Calculated properties

Task: estimate the G0W0@ωB97X-D3(BJ)//ωB97X-D3(BJ) result for gaseous SeMe(iPr) (name: isopropyl(methyl)selenium) (remark: not checked against measurements).
Answer: electron binding energy of occupied level 10, numbered downward from the highest with degenerate levels taken together 20.5 eV, electron binding energy of occupied level 11, numbered downward from the highest with degenerate levels taken together 22.5 eV, electron binding energy of occupied level 12, numbered downward from the highest with degenerate levels taken together 23.5 eV and electron binding energy of occupied level 13, numbered downward from the highest with degenerate levels taken together 25.4 eV